First-principles data

Q: What does HSE06 at r²SCAN's lattice give for B on Ge's site next to interstitial H in zinc-blende SiGe [F-43m] (an ordered alloy, charge 0, C3v symmetry)?
A: The d(H–B) at the defect (64-atom host supercell, 1 k-point) is 1.342 angstrom.